DFT results

formula; space group; system; theory; density of states within about 0.4 eV of the Fermi level [states/eV per atom]
SnPtSe4; P-3m1; -; HISS; 0.080
Y8BiTe4Se3; R-3m; P substituting for Se, 1 in 6; DFT (r2SCAN); 0.428